HSE06 on r²SCAN geometries run on low-density amorphous InGaZnO₄ (4.75 g/cm³), In atom (neighbours O at 2.05, 2.07, 2.09 and 2.10 Å; nearest metal Ga at 3.17 Å; 4.37 Å from the defect) at an O vacancy (charge +1; the missing O was bonded to 1 In and 2 Ga; nearest metals In at 1.7 Å, Ga at 1.8 Å, Ga at 2.3 Å, Ga at 3.2 Å and Ga at 3.6 Å) (remark: a learned potential made the glass; this form is never the stable one in HSE06) finished: local s spin magnetization inside the PAW sphere = 0.002 electrons, atomic p spin population (PAW sphere) = 0.002 electrons, d spin density integrated over the atom's PAW sphere = 0.000 electrons
LAK on r²SCAN geometries run on amorphous 1:3:2 indium-gallium-zinc oxide, H atom (neighbours Zn at 1.68 Å (which has 3 O), Ga at 1.73 Å (3 O); nearest O at 2.58 and 2.83 Å) at an O vacancy holding one H (charge 0; as H on metal; the missing O was bonded to 2 Ga and 1 Zn; nearest metals Ga at 1.6 Å, Ga at 1.9 Å, Zn at 2.2 Å, Ga at 3.2 Å and Ga at 3.3 Å) (remark: a learned potential made the glass; this form is never the stable one in HSE06) finished: local s spin magnetization inside the PAW sphere = 0.056 electrons
DFT-r2SCAN run on amorphous 1:1:4 indium-gallium-zinc oxide, In atom (neighbours O at 2.03, 2.05, 2.08 and 2.10 Å; nearest metal Zn at 3.00 Å; 5.07 Å from the defect) at an O vacancy (charge +1; the missing O was bonded to 3 Zn; nearest metals Zn at 1.9 Å, Zn at 1.9 Å, Zn at 2.5 Å, Zn at 3.0 Å and Zn at 3.0 Å) (remark: a learned potential made the glass; it may ionize in a larger cell; this form is never the stable one in HSE06) finished: local s spin magnetization inside the PAW sphere = 0.008 electrons, atomic p spin population (PAW sphere) = 0.001 electrons, d spin density integrated over the atom's PAW sphere = 0.000 electrons
HSE06 on r²SCAN geometries run on amorphous 2:3:1 indium-gallium-zinc oxide, O atom (neighbours Ga at 1.85 Å (which has 4 O), Zn at 1.94 Å (4 O), Zn at 2.04 Å (4 O), In at 2.39 Å (4 O); 2.77 Å from the defect) at an O vacancy (charge +1; the missing O was bonded to 2 In, 1 Ga and 1 Zn; nearest metals Zn at 1.6 Å, In at 1.9 Å, In at 2.4 Å, Ga at 2.6 Å and Ga at 3.7 Å) (remark: a learned potential made the glass; it may ionize in a larger cell; this form is never the stable one in HSE06) finished: local s spin magnetization inside the PAW sphere = 0.012 electrons, atomic p spin population (PAW sphere) = 0.055 electrons
DFT-r2SCAN run on amorphous oxide of In and Zn in the atomic ratio 1:2, O atom (neighbours Zn at 1.90 Å (which has 4 O), Zn at 1.95 Å (4 O), In at 2.08 Å (4 O); 2.97 Å from the defect) at an O vacancy (charge +1; the missing O was bonded to 1 In and 2 Zn; nearest metals Zn at 1.9 Å, In at 2.0 Å, Zn at 2.9 Å, Zn at 3.3 Å and Zn at 3.4 Å) (remark: a learned potential made the glass; it may ionize in a larger cell; this form is never the stable one in HSE06) finished: local s spin magnetization inside the PAW sphere = 0.012 electrons, atomic p spin population (PAW sphere) = 0.079 electrons
DFT-r2SCAN run on amorphous 1:2:1 indium-gallium-zinc oxide, In atom (neighbours O at 2.10, 2.16, 2.21, 2.22, 2.25 and 2.34 Å; nearest metal Zn at 2.92 Å; 2.89 Å from the defect) at interstitial H (charge 0; as H on metal; nearest metals Zn at 1.7 Å, Ga at 2.5 Å, Ga at 2.8 Å, Ga at 2.9 Å and In at 2.9 Å) (remark: a learned potential made the glass; this form is never the stable one in HSE06) finished: local s spin magnetization inside the PAW sphere = -0.001 electrons, atomic p spin population (PAW sphere) = -0.002 electrons, d spin density integrated over the atom's PAW sphere = 0.000 electrons
HSE06 on r²SCAN geometries run on amorphous In-Ga oxide (In:Ga = 1:5), In atom (neighbours O at 2.06, 2.07, 2.11, 2.15 and 2.23 Å; nearest metal Ga at 3.08 Å; 3.52 Å from the defect) at an O vacancy (charge +1; the missing O was bonded to 4 Ga; nearest metals Ga at 1.9 Å, Ga at 2.2 Å, Ga at 2.3 Å, Ga at 2.4 Å and Ga at 3.5 Å) (remark: a learned potential made the glass; it may ionize in a larger cell; this form is never the stable one in HSE06) finished: local s spin magnetization inside the PAW sphere = 0.003 electrons, atomic p spin population (PAW sphere) = 0.000 electrons, d spin density integrated over the atom's PAW sphere = 0.000 electrons
DFT-r2SCAN run on amorphous In-Zn oxide (In:Zn = 1:3), In atom (neighbours O at 2.07, 2.16, 2.19, 2.21 and 2.24 Å; nearest metal Zn at 2.93 Å; 2.05 Å from the defect) at an O vacancy (charge +1; the missing O was bonded to 1 In and 3 Zn; nearest metals Zn at 1.6 Å, In at 2.1 Å, Zn at 2.1 Å, Zn at 2.5 Å and Zn at 3.1 Å) (remark: a learned potential made the glass; it may ionize in a larger cell; this form is never the stable one in HSE06) finished: local s spin magnetization inside the PAW sphere = 0.009 electrons, atomic p spin population (PAW sphere) = 0.002 electrons, d spin density integrated over the atom's PAW sphere = 0.002 electrons
HSE06 on r²SCAN geometries run on amorphous In-Ga-Zn oxide (In:Ga:Zn = 1:1:2), O atom (neighbours Zn at 1.88 Å (which has 3 O), Zn at 1.90 Å (4 O), In at 2.07 Å (5 O); H at 2.27 Å; 2.27 Å from the defect) at an O vacancy holding two H (charge +1; as two H on metals; the missing O was bonded to 1 In and 3 Zn; nearest metals Zn at 1.8 Å, Zn at 2.1 Å, In at 2.1 Å, Zn at 2.6 Å and Zn at 3.5 Å) (remark: a learned potential made the glass; this form is never the stable one in HSE06) finished: local s spin magnetization inside the PAW sphere = 0.002 electrons, atomic p spin population (PAW sphere) = 0.083 electrons
HSE06 on r²SCAN geometries run on amorphous oxide of In and Ga in the atomic ratio 1:1, Ga atom (neighbours O at 1.83, 1.94, 2.04 and 2.10 Å; nearest metal Ga at 2.71 Å; 1.73 Å from the defect) with the most spin in its sphere at an O vacancy (charge +1; the missing O was bonded to 1 In and 2 Ga; nearest metals Ga at 1.7 Å, Ga at 1.7 Å, In at 2.6 Å, In at 3.6 Å and In at 3.9 Å) (remark: a learned potential made the glass; this form is never the stable one in HSE06) finished: local s spin magnetization inside the PAW sphere = 0.075 electrons, atomic p spin population (PAW sphere) = 0.089 electrons, d spin density integrated over the atom's PAW sphere = 0.011 electrons
DFT-r2SCAN run on amorphous In-Zn oxide (In:Zn = 1:1), In atom (neighbours O at 2.07, 2.11, 2.12, 2.18 and 2.52 Å; nearest metal In at 3.10 Å; 2.43 Å from the defect) at an O vacancy (charge +1; the missing O was bonded to 4 In; nearest metals In at 2.1 Å, In at 2.3 Å, In at 2.4 Å, In at 2.4 Å and Zn at 3.3 Å) (remark: a learned potential made the glass; it may ionize in a larger cell; this form is never the stable one in HSE06) finished: local s spin magnetization inside the PAW sphere = 0.007 electrons, atomic p spin population (PAW sphere) = 0.001 electrons, d spin density integrated over the atom's PAW sphere = 0.002 electrons
HSE06 on r²SCAN geometries run on amorphous oxide of Ga and Zn in the atomic ratio 5:1, O atom (neighbours Ga at 1.90 Å (which has 5 O), Ga at 1.91 Å (4 O), Ga at 1.92 Å (4 O); 2.31 Å from the defect) at interstitial H (charge 0; as H on metal; nearest metals Ga at 2.0 Å, Ga at 2.4 Å, Ga at 2.9 Å, Ga at 3.0 Å and Ga at 3.0 Å) (remark: a learned potential made the glass; this form is never the stable one in HSE06) finished: local s spin magnetization inside the PAW sphere = 0.008 electrons, atomic p spin population (PAW sphere) = 0.064 electrons
HSE06 on r²SCAN geometries run on amorphous 4:1:1 indium-gallium-zinc oxide, In atom (neighbours O at 2.12, 2.13, 2.14, 2.15 and 2.18 Å; nearest metal In at 2.99 Å; 2.16 Å from the defect) with the most spin in its sphere at an O vacancy (charge +1; the missing O was bonded to 4 In; nearest metals In at 2.2 Å, In at 2.3 Å, In at 2.5 Å, In at 2.7 Å and Ga at 3.3 Å) (remark: a learned potential made the glass; it may ionize in a larger cell; this form is never the stable one in HSE06) finished: local s spin magnetization inside the PAW sphere = 0.052 electrons, atomic p spin population (PAW sphere) = 0.036 electrons, d spin density integrated over the atom's PAW sphere = 0.010 electrons
DFT-r2SCAN run on amorphous oxide of Ga and Zn in the atomic ratio 1:1, Ga atom (neighbours O at 1.82, 1.82, 1.85 and 1.90 Å; nearest metal Zn at 3.07 Å; 4.17 Å from the defect) at an O vacancy holding two H (charge +1; as H2; the missing O was bonded to 2 Ga and 2 Zn; nearest metals Ga at 1.9 Å, Zn at 2.4 Å, Zn at 3.0 Å, Zn at 3.0 Å and Ga at 3.1 Å) (remark: a learned potential made the glass; this form is never the stable one in HSE06) finished: local s spin magnetization inside the PAW sphere = 0.003 electrons, atomic p spin population (PAW sphere) = 0.002 electrons, d spin density integrated over the atom's PAW sphere = 0.001 electrons
LAK on r²SCAN geometries run on amorphous 1:3:6 indium-gallium-zinc oxide, O atom (neighbours Ga at 1.82 Å (which has 3 O), Ga at 2.01 Å (5 O), In at 2.28 Å (6 O), Zn at 2.28 Å (4 O); 5.49 Å from the defect) at an O vacancy (charge +1; the missing O was bonded to 1 Ga and 3 Zn; nearest metals Zn at 2.1 Å, Zn at 2.2 Å, Zn at 2.5 Å, Ga at 2.5 Å and Ga at 3.1 Å) (remark: a learned potential made the glass; this form is never the stable one in HSE06) finished: local s spin magnetization inside the PAW sphere = 0.003 electrons, atomic p spin population (PAW sphere) = 0.062 electrons
LAK on r²SCAN geometries run on amorphous 5:1:3 indium-gallium-zinc oxide, O atom (neighbours Zn at 1.98 Å (which has 4 O), In at 2.18 Å (5 O), In at 2.23 Å (6 O), In at 2.29 Å (5 O); 2.73 Å from the defect) at an O vacancy holding one H (charge 0; as H on metal; the missing O was bonded to 2 In, 1 Ga and 1 Zn; nearest metals In at 2.0 Å, In at 2.0 Å, In at 2.6 Å, In at 3.3 Å and Ga at 3.5 Å) (remark: a learned potential made the glass; the structure isn't a minimum in HSE06; it may ionize in a larger cell; this form is never the stable one in HSE06) finished: local s spin magnetization inside the PAW sphere = 0.011 electrons, atomic p spin population (PAW sphere) = 0.056 electrons